Computed values

Crystal	Symmetry	System	Functional	Energy relative to the unstrained cell [meV/atom]	Mean in-plane stress, positive in tension [GPa]
hexagonal BiTeF	#186	(0001)-plane biaxial strain: +1%	r²SCAN	1.411	0.796